crystal & case & theory & remark & core-level F 1s binding energy (from the vacuum level of the adsorbate-free surface, calibrated to one measured line) [eV] \\
\hline
OH-terminated α-cristobalite SiO₂(101) bearing 4.9 single Si–OH groups per square nanometer & F atom (in HF, which has no bond to the surface; bonded to H; accepting 2 H bonds from O, donating an H bond to O) of reacted atomic F (turned into HF (with H from the slab, with no bond to the surface)), adsorbed at an areal density of 0.61/nm² & r2SCAN ΔSCF on r2SCAN+rVV10 geometries & its lab check passed, but had no case like this; other products may be lower; less sure, as electrons probably drifted into a level that the hole pulls down & 692.35 \\